a free-standing (001) slab of polar orthorhombic (Pca21) HfO₂ with 3 cation layers (polar c axis, 1 O²⁻ moved from the negative face to the positive face per 1×2 surface supercell of 52 Å²) was studied in one-shot HSE06 on r²SCAN+rVV10 orbitals and geometries (remark: not checked against measurements; the bare film is only metastable; it may have no barrier to the lower form; only metastable), where its reaction energy ΔE_r for placing charges on the bare slab's two surfaces (per pair, exothermic if negative) equals -2.159 eV and its ionisation energy change ΔIE from the bare film (bulk band-edge reference, two-face average) equals 0.60 eV.
Within rev-vdW-DF2, the band of the bend of OH bonded to Si (mixed with the bend of OH bonded to Mo; Mo-O stretch of O bonded to Mo; the higher in wavenumber of 2 such; one mode per cell) at the reacting site after the step O-MoOCl3* + H2O → O-MoOCl2(OH)* + HCl (earlier: MoOCl4 binds at O-H and loses Cl as HCl) on alpha-cristobalite SiO₂ (101) surface carrying 4.9 × 10¹⁴ single silanols/cm² (computational cell 1.6 nm² in area) (remark: not checked against measurements; the product may have lower forms) is found to have an IR band intensity per simulation cell (electric field along the surface normal) of 270 km/mol.